DFT results

With r²SCAN-D4//ωB97X-D3(BJ), we obtain for the gas-phase reaction NH3 + Si(O)(OSiH3)2 → Si(OH)(NH2)(OSiH3)2 (second reactant: a molecular model of a silanone, which is an Si=O; surface modeled: silica) (remark: not checked against measurements) a ΔH of reaction at 298 K of -252.6 kJ/mol.
With HSE06 ΔSCF on r²SCAN+rVV10 geometries, we obtain for a Cl atom (bonded to Ta; accepting an H bond from O; one of 4 alike) of intact adsorbed TaCl5 on amorphous Al₂O₃ with a surface OH density of 7.2 nm⁻² (surface coverage 0.90 nm⁻²) (remark: not checked against measurements; one small patch, and a learned potential made the glass; the surface is metastable, as it has a lower form; a bond of the surface opens) a Cl 2p3/2 binding energy shift vs. Ta-bonded Cl in gaseous TaCl₅ (Cl–Ta bond length 2.27 Å) of -3.02 eV.
With r²SCAN + SOC, we obtain for ScNi [Pm-3m] (remark: not checked against measurements) a total Fermi surface area, summed over both spins of 42.5 Å⁻², an average Fermi velocity of 6.36 ×10⁵ m/s and a N(E_F) of 0.652 states/(eV atom).
With transition-state theory on RPBE with r²SCAN+rVV10's prefactor, we obtain for a single Ru adatom on one layer of pseudomorphic Ag on Mo(110) (remark: not checked against measurements; the clean slab's structure differs between functionals; the added element's arrangement is assumed) a single-path hopping rate in the most favorable direction at 25 °C of 1.8e+08 s⁻¹, a single-path hopping rate in the most favorable direction at 100 °C of 1.2e+09 s⁻¹, a single-path hopping rate in the most favorable direction at 250 °C of 1e+10 s⁻¹ and a single-path hopping rate in the most favorable direction at 400 °C of 3.5e+10 s⁻¹.